First-principles data

Compound & Symmetry & System & Functional & Remark & Result & measured \\
\hline
YCrO3 & R-3c & - & PBE+U & - & largest spin moment on one atom 2.926 μB & YCrO3 (Pnma): ordered moment = 2.96 μB (for Cr, 4.2 K) \\
monoclinic gallium aluminum antimonide (Ga$_2$AlSb$_3$) & Cc, #9 & - & PBE & - & energy relative to the Imm2 order -0.008 meV/atom & - \\
trigonal titanium tin sulfide (TiSnS$_4$) & P3m1, #156 & -1% biaxial strain in the (0001) plane & MACE-MPA-0+D3(BJ) (machine-learned potential) & - & energy relative to the unstrained cell 2.280 meV/atom; mean in-plane stress, positive in tension -1.819 GPa & - \\
tetragonal strontium hafnium titanium oxide (Sr$_2$HfTiO$_6$) & I4/m, #87 & - & PBE & - & lattice constant a 5.670 Å; lattice constant c 8.121 Å; density 6.329 g/cm³; mean distance to the nearest neighbour 2.123 Å & - \\
Cu2CdGeO4 & P-3m1 & - & SevenNet-l3i5 (machine-learned potential) & doubtful: it includes the strain energy of another functional's geometry & energy of formation -0.6 eV/atom & - \\
alpha-AlF$_3$ & - & - & r2SCAN & - & static permittivity 5 & static permittivity = 6 \\
B1 ZrC & - & - & PBE & - & density of states within about 0.2 eV of the Fermi level 0.152 states/eV per atom; mean Fermi velocity 5.634 10⁵ m/s & - \\
L10 CuNi & - & +3% uniaxial strain along [100], other dimensions held & MEAM (force field) & without LO-TO splitting & top optical phonon 260 cm-1 & - \\
monoclinic scandium aluminum gallium nitride (ScAlGa$_2$N$_4$) & Pm, #6 & +5.4% shear strain between [001] and [100] & PBEsol & - & mean distance to the nearest neighbour 1.931 Å; shortest distance from Sc to its first shell of neighbours 2.017 Å; longest distance from Sc to its first shell of neighbours 2.118 Å & - \\
monoclinic Hf$_4$ZnSn intermetallic & C2/m, #12 & - & PBEsol & - & shortest distance from Sn to its first shell of neighbours 2.988 Å; longest distance from Sn to its first shell of neighbours 3.644 Å & - \\
hexagonal indium scandium nitride (InSc$_3$N$_4$) & P$\bar{6}$m2, #187 & - & HSE06+D3(BJ)-ATM & - & theoretical smallest direct gap 2.187 eV & - \\
high-temperature clinoenstatite (MgSiO$_3$) & - & -0.5% uniaxial strain along [100] & PET-OMAD-S (machine-learned potential) & - & energy relative to the unstrained cell 0.105 meV/atom; uniaxial stress, positive in tension -0.622 GPa & - \\
hexagonal rubidium sodium selenide (Rb$_5$NaSe$_3$) & P$\bar{6}$2m, #189 & - & HSE06@PBE & - & theoretical band gap 1.9 eV & - \\
In$_3$Al$_2$GaSe$_4$Te$_2$ & - & sheet, +3% uniaxial strain along a shortest lattice vector & PBE0@PBE & - & ionization energy 6.4 eV & - \\
cubic Laves phase ZrMn$_2$ & - & - & revPBE & - & net moment 0.5 μB/atom & - \\
trigonal In$_2$NAs & P3m1, #156 & - & PET-OMAD-S (machine-learned potential) & - & volume 21 Å³/atom & - \\
GeBr$_2$ & - & sheet & PBE & - & theoretical smallest direct gap 2.884 eV & - \\
orthorhombic indium gallium arsenide (InGa$_3$As$_4$) & Amm2, #38 & +4.5% biaxial strain in the (001) plane, other dimensions held & SevenNet-0 (machine-learned potential) & - & lowest optical phonon at the zone centre (negative if imaginary) 59.43 cm⁻¹ & - \\
pyrite-type PtP2 & Pa-3 & - & HSE06 & - & theoretical band gap 1.8 eV & - \\
NaMnF4 & P21/c & - & PBE+U & - & net moment 0.7 μB/atom & - \\
tetragonal strontium barium zirconium oxide (SrBaZr$_2$O$_6$) & P4/mmm, #123 & - & PBE0 & - & theoretical band gap 5.5 eV & - \\
wurtzite AlAs & P63mc & - & PET-MAD-S 1.6 (machine-learned potential) & - & shear modulus (Hill average) 39.74 GPa; Young's modulus (Hill average) 100.0 GPa; elastic constant C11 128.8 GPa; elastic constant C12 46.63 GPa; elastic constant C13 31.10 GPa; elastic constant C33 147.6 GPa & AlAs (F-43m): shear modulus = 42.4 GPa, Young's modulus = 116 GPa \\
trigonal Sn$_3$SeTe$_2$ & P$\bar{3}$m1, #164 & - & PBEsol & without LO-TO splitting & top optical phonon 142 cm-1 & - \\
tin magnesium oxide (SnMgO$_2$) & - & sheet, -1.5% uniaxial strain along a shortest lattice vector & r2SCAN & doubtful & electron affinity 0.9 eV & - \\